compound, case, functional, remark, result
the aqueous cleavage of the Si-N bond of Si(OPO(OH)2)(OH)2-NHSiH3 (a cluster model of nitride in phosphoric acid) by OH⁻ with N(CH3)4⁺, "3 further explicit waters, etchant at 1 mol/L, its parts already together, associative path", ωB97M-V/SMD//B3LYP-D4, this method missed its lab check, electronic energy of the reactant complex relative to the isolated reactants -175.5 kJ mol⁻¹; electronic energy of the first saddle point (Si–O bond making with H transfer) relative to the separated-reactant asymptote -123.8 kJ mol⁻¹; electronic energy of INT (adduct) relative to infinitely separated reactants -189.8 kJ mol⁻¹; ΔE_elec of the Si–N bond-breaking transition state TS2 vs. separated reactants -176.7 kJ mol⁻¹; electronic energy of the post-reaction complex with respect to the separated reactants -212.2 kJ mol⁻¹
the aqueous cleavage of the Sc-O bond of ScCl2(H2O)-OSc(OH)2(H2O) (a cluster model of Sc2O3) by HF, "3 further explicit waters, etchant at 1 mol/L, a path on which the metal first binds the new group", ωB97M-V/SMD//B3LYP-D4, "this method missed its lab check; includes the metal's uptake of water; the metal may hold too few waters; forms with a further bridge, which can be much lower, were left out", "electronic energy of the reactant complex relative to the isolated reactants -187.1 kJ mol⁻¹; ΔE‡_el (separated reactants → TS1, Sc-F bond formation) -169.9 kJ mol⁻¹; ΔEel of the intermediate vs. separated reactants (scissile bond intact, new non-aqua ligand on the metal) -227.9 kJ mol⁻¹; ΔE_elec of the Sc–O bond-breaking transition state TS2 vs. separated reactants -169.2 kJ mol⁻¹; electronic energy of the post-reaction complex with respect to the separated reactants -179.5 kJ mol⁻¹"
oxidative attack of H₂O₂ on the Si–Si bond of SiH₂(SiH₃)–SiH₃ (a cluster representing silicon) in water, "4 extra explicit H2O, [etchant] = 1 M, multistep oxidation pathway", ωB97M-V/SMD//B3LYP-D4, this method missed its lab check, "electronic energy of the reactant complex relative to the isolated reactants -19.2 kJ mol⁻¹; electronic energy of the first saddle point (Si–O bond making with 2 H transfers) relative to the separated-reactant asymptote 52.5 kJ mol⁻¹; E(Int) − E(separated reactants), bond intact 44.3 kJ mol⁻¹; electronic energy of the second transition state relative to the separated reactants (Si-O forms, Si-Si breaks and O-O breaks) 67.0 kJ/mol; electronic energy of the post-reaction complex with respect to the separated reactants -517.6 kJ mol⁻¹"
wet-etch step in which aqueous OH⁻ breaks the Al-N bond of the AlN cluster model Al(OH)₂(H₂O)-NH₂, "hydrolysis reaction, 3 additional explicit waters, etchant concentration 1 mol/L", ωB97M-V/SMD//B3LYP-D4, this method missed its lab check; includes the metal's uptake of water; the metal may hold too few waters, "electronic energy of the reactant complex relative to the isolated reactants -101.3 kJ mol⁻¹; ΔE_elec(TS, Al–N cleavage) vs. separated reactants -84.5 kJ mol⁻¹; electronic energy of the post-reaction complex with respect to the separated reactants -100.2 kJ mol⁻¹"
B-O bond-breaking reaction in wet etching of borosilicate glass (modeled as a B(OH)₂-OSi(OH)₃ cluster) by aqueous OH⁻, "6 added explicit waters, c(etchant) = 1 mol/L, along the associative path", ωB97M-V/SMD//B3LYP-D4, this method missed its lab check, "electronic energy of the reactant complex relative to the isolated reactants -97.6 kJ mol⁻¹; ΔE‡_el (separated reactants → TS1, B-O bond formation) -74.9 kJ mol⁻¹; electronic energy of formation of the first intermediate (adduct) from the isolated reactants -79.2 kJ mol⁻¹; ΔE(TS2, 2 H transfers) relative to separated reactants -63.7 kJ mol⁻¹; electronic energy ΔE of intermediate 2 (adduct) referenced to the free reactants -121.2 kJ mol⁻¹; electronic energy of the third transition state (B–O bond breaking) with respect to the separated reactants -79.8 kJ mol⁻¹"
Al-As bond breaking by HF(aq) in AlAs modeled as an Al(OH)₂(H₂O)-AsH₂ cluster, "3 additional explicit H₂O, etchant at 1 mol L⁻¹, path starting with binding of the new group at the metal center", ωB97M-V/SMD//B3LYP-D4, this method missed its lab check; includes the metal's uptake of water; the metal may hold too few waters, "electronic energy of the reactant complex relative to the isolated reactants -67.9 kJ mol⁻¹; electronic energy of the first saddle point (Al–F bond making with 2 H transfers) relative to the separated-reactant asymptote -39.9 kJ mol⁻¹; electronic energy of INT1 (scissile bond intact, new group other than water bound to the metal) relative to the isolated reactants -110.5 kJ mol⁻¹; ΔE(TS2, 2 H transfers) relative to separated reactants -51.9 kJ mol⁻¹; second-intermediate electronic energy (bond not yet cleaved, incoming non-water group coordinated to the metal, zero at infinitely separated reactants) -123.5 kJ mol⁻¹; electronic energy of the third transition state (Al–As bond breaking) with respect to the separated reactants -122.6 kJ mol⁻¹"
"H₂O₂/F⁻ oxidation of the Si-Si bond in the silicon cluster model SiHF₂-SiH₃, in water", "nonconcerted oxidation, 3 additional explicit H₂O, 1 M preformed etchant complex", ωB97M-V/SMD//B3LYP-D4, this method missed its lab check, "electronic energy of the reactant complex relative to the isolated reactants -39.1 kJ mol⁻¹; electronic energy of formation of the first intermediate (adduct) from the isolated reactants -41.1 kJ mol⁻¹; ΔE(TS2, 3 H transfers) relative to separated reactants -12.2 kJ mol⁻¹; electronic energy ΔE of intermediate 2 (adduct) referenced to the free reactants -44.4 kJ mol⁻¹; electronic energy of the third transition state relative to the separated reactants (Si-O forms, Si-Si breaks, O-O breaks and 3 H transfers) -3.1 kJ/mol; electronic energy of the post-reaction complex with respect to the separated reactants -631.6 kJ mol⁻¹"
HF-mediated Si–O bond cleavage of Si(OH)₃-OH in water, "6 added explicit waters, c(etchant) = 1 mol/L, along the associative path", ωB97M-V/SMD//B3LYP-D4, this method missed its lab check, "electronic energy of the reactant complex relative to the isolated reactants -56.2 kJ mol⁻¹; ΔE‡_el (separated reactants → TS1, Si-F bond formation) -19.9 kJ mol⁻¹; electronic energy of formation of the first intermediate (adduct) from the isolated reactants -42.7 kJ mol⁻¹; electronic energy change from the isolated reactants to transition state 2 (hydrogen transfer) -36.1 kJ mol⁻¹; electronic energy ΔE of intermediate 2 (adduct) referenced to the free reactants -58.3 kJ mol⁻¹; electronic energy of the third transition state (Si–O bond breaking) with respect to the separated reactants -52.2 kJ mol⁻¹"
"Si–O bond scission in Si(OH)F₂-OSiH₃, a molecular model of SiO₂, via acidic hydrolysis with H₃O⁺ in water", "cluster-continuum, 1 added explicit waters, etchant at 1 M, addition–elimination via an adduct", ωB97M-V/SMD//B3LYP-D4, "this method missed its lab check; with so few waters the separated reactants lie too high, so the etchant seems too reactive", "electronic energy of the reactant complex relative to the isolated reactants -23.1 kJ mol⁻¹; ΔE‡_el (separated reactants → TS1, Si-O bond formation) 3.0 kJ mol⁻¹; electronic energy of formation of the first intermediate (adduct) from the isolated reactants -2.3 kJ mol⁻¹; electronic energy change from the isolated reactants to transition state 2 (hydrogen transfer) 38.8 kJ mol⁻¹; electronic energy ΔE of intermediate 2 (adduct) referenced to the free reactants 21.2 kJ mol⁻¹; relative electronic energy of TS3 (Si–O scission with H transfer, separated reactants = 0) 28.3 kJ mol⁻¹"
the aqueous oxidation of the Ge-H bond of Ge(SiH3)3-H (a cluster model of SiGe) by H2O2 with F⁻, "3 further explicit waters, etchant at 1 mol/L, its parts already together, one-step oxidation", ωB97M-V/SMD//B3LYP-D4, this method missed its lab check, electronic energy of the reactant complex relative to the isolated reactants -22.6 kJ mol⁻¹; electronic energy of the post-reaction complex with respect to the separated reactants -378.7 kJ mol⁻¹
B-O bond cleavage in B(OH)F-OSi(OH)₃ (a borosilicate glass cluster model) by H₃PO₄ with H₃O⁺ in aqueous solution, "with 3 extra water molecules treated explicitly, 1 mol L⁻¹ preassembled etchant, via an associative pathway", ωB97M-V/SMD//B3LYP-D4, this method missed its lab check, "electronic energy of the reactant complex relative to the isolated reactants -51.0 kJ mol⁻¹; ΔE‡_el (separated reactants → TS1, B-O bond formation) -43.4 kJ mol⁻¹; electronic energy of INT (adduct) relative to infinitely separated reactants -60.6 kJ mol⁻¹; electronic energy of TS2 (B-O bond cleavage and H transfer) relative to the separated reactants -15.4 kJ mol⁻¹; electronic energy of the post-reaction complex with respect to the separated reactants -40.9 kJ mol⁻¹"
"aqueous cleavage of the Si-O bond of SiF-O at a corner of the prism Si6O9, on the edge between its two triangles, whose other corners bear H (a cluster model of SiO2) by HF with H3O⁺", "with 3 extra water molecules treated explicitly, 1 mol L⁻¹ preassembled etchant, via an associative pathway", ωB97M-V/SMD//B3LYP-D4, this method missed its lab check, electronic energy of the reactant complex relative to the isolated reactants -22.6 kJ mol⁻¹; electronic energy of the first saddle point (Si–F bond making with H transfer) relative to the separated-reactant asymptote -11.3 kJ mol⁻¹; electronic energy of INT (adduct) relative to infinitely separated reactants -21.6 kJ mol⁻¹; electronic energy of TS2 (Si-O bond cleavage and H transfer) relative to the separated reactants -6.6 kJ mol⁻¹; electronic energy of the post-reaction complex with respect to the separated reactants -41.2 kJ mol⁻¹